1. B3 beryllium monosulfide, bismuth substitutional on beryllium (BiBe), 3.7% Bi: DFT (r2SCAN) lattice constant a 4.936 Å, mean dopant–neighbour distance over the 4 closest atoms 2.600 Å, lattice volume change on a per-atom basis 3.943 %
2. Fr2PtH2 (I4/mmm): DFT (r2SCAN) lattice constant a 4.519 Å, unit-cell edge length c 13.62 Å, volumetric mass density 7.684 g/cm³, mean NN distance 2.279 Å, separation of the closest pair of atoms 1.663 Å